DFT results

Q: What does r²SCAN+rVV10 give for the ligand transfer F* + HI → I* + HF, which hands I to a top Ga atom (originally bonded to 3 F and 2 O) on F-terminated β-Ga$_{2}$O$_{3}$(010) (11.6 F/nm²) (1.37 nm² slab cell) (remark: the ligand ends on another atom; the surface is metastable, as it has a lower form)?
A: The I-Ga distance in the product between the atoms that were meant to bond is 3.59 Å.